When the Mo interstitial in alpha-AlF3 is calculated with r2SCAN, the distance from the Mo atom to its nearest neighbour, F (charge +4) is 1.97 Å, the distance from the Mo atom to its nearest neighbour, F (charge +3) is 2.06 Å, the distance from the Mo atom to its nearest neighbour, F (charge +2) is 2.07 Å, the distance from the Mo atom to its nearest neighbour, F (charge +1) is 2.13 Å, the distance from the Mo atom to its nearest neighbour, F (charge 0) is 2.06 Å and the distance from the Mo atom to its nearest neighbour, F (charge -1) is 2.11 Å.